First-principles data

formula & space group & case & functional & result \\
\hline
monoclinic CsAg3Hg2SnAs4Te2Se10 & #5 & element: Cs & r2SCAN+rVV10, harmonic & 1D u_rms(Cs) at 298 K (r2SCAN) 0.249 angstrom \\
tetragonal W5Si9P & #107 & - & DFT (r2SCAN) & magnetization M 0.00 μB/atom \\
tetragonal LiSiBO4 & #82 & - & DFT (r2SCAN) & modulus of rigidity (G) 77 GPa; Young's modulus E 184 GPa \\
tetragonal Re-Ru-Al compound ReRuAl & #99 & (101) face & DFT (PBEsol) & surface energy γ 3.02 J m-2 \\